Calculated properties

Q: What does SevenNet-0 (machine-learned potential) give for Co3NiCu2 in C2/m, #12?
A: The lowest optical phonon at the zone centre (negative if imaginary) is 112.7 cm⁻¹.

Task: estimate the RPBE result for the (001) surface of SnF2 in P41212 (15.0 Å film).
Answer: ionization potential 5.67 eV

Task: estimate the PET-OMat-S (machine-learned potential) result for In4Y2ScAlN8 in P3m1.
Answer: energy of formation -0.69 eV per atom

Q: What does LDA give for the N_{O} defect (site 1 of 3) in GeSi2O6 in C2, #5 (doped with 2.78% nitrogen)?
A: The net spin moment of the cell is 1 μB and the largest spin moment on one atom is 0.302 μB.